r2SCAN+rVV10 run on a-B–C (52 at.% B and 48 at.% C, ρ = 2.981 g/cm³) (remark: a learned potential made the glass; the glass is under strong stress) finished: harmonic vibrational heat capacity per unit mass at 500 K = 1.45 J g⁻¹ K⁻¹, harmonic vibrational heat capacity per unit mass at 600 K = 1.62 J g⁻¹ K⁻¹
r2SCAN+rVV10 run on amorphous germanium gallium tin tungsten oxide (Ga/(Ge+Ga+Sn+W) = 0.25, Sn/(Ge+Ga+Sn+W) = 0.25, W/(Ge+Ga+Sn+W) = 0.2) (remark: a learned potential made the glass; this method failed its lab check; its conductivities tend to be low) finished: harmonic (Allen-Feldman) thermal conductivity at 100 K = 0.318 W/(m K), harmonic (Allen-Feldman) thermal conductivity at 150 K = 0.411 W/(m K), harmonic (Allen-Feldman) thermal conductivity at 200 K = 0.473 W/(m K), harmonic (Allen-Feldman) thermal conductivity at 250 K = 0.517 W/(m K), harmonic (Allen-Feldman) thermal conductivity at 400 K = 0.591 W/(m K), harmonic (Allen-Feldman) thermal conductivity at 500 K = 0.617 W/(m K)
r2SCAN+rVV10 run on a-HfZrON (34.7 at.% Hf, 3.4 at.% Zr, 33.4 at.% O and 28.5 at.% N) (remark: a learned potential made the glass) finished: material density = 9.597 g/cc, modulus of elasticity in tension = 163.974 GPa, mean cation coordination number = 5.898, average bond length = 2.136 angstrom, energy of formation = -2.757 eV/atom
r2SCAN with HSE06's shift run on a-Ge–Sb–Te (10 at.% Ge, 17 at.% Sb and 73 at.% Te) (remark: a learned potential made the glass) finished: refractive index at a wavelength of 1550 nm = 4.987